Simulation summary

We ran HISS on an O vacancy with added N near the interface of amorphous Al2O3 on bixbyite In2O3(001) (2.4 Å into the bixbyite In2O3 from interface 1) (remark: one site in one model; the defect moves or rebonds away from this site; includes a wider rearrangement of the stack; an unsure charge correction; not checked against measurements) and found that its passivation reaction energy with respect to N2 molecules, with the Fermi level at midgap of bixbyite In2O3 (negative = exothermic) is 1.50 eV and its passivation reaction energy (negative if exothermic) from NH3, releasing 3/2 H2 (Fermi level at mid-gap of bixbyite In2O3) is 2.73 eV.
We ran HSE06 on V_O–N complex near the a-Al2O3/a-InGaZnO4 interface (0.2 Å deep in a-InGaZnO4, measured from interface 1) (remark: one site in one model; a lower structure may be missing; the defect moves or rebonds away from this site; includes a wider rearrangement of the stack; its depth differs with its charge; not checked against measurements) and found that its ΔE_pass relative to N2 molecules, E_F at mid-gap of a-InGaZnO4 (negative = exothermic) is -0.79 eV and its passivation reaction energy with NH3 as source and 3/2 H2 as by-product, E_F at mid-gap of amorphous InGaZnO4 (negative if exothermic) is 0.32 eV.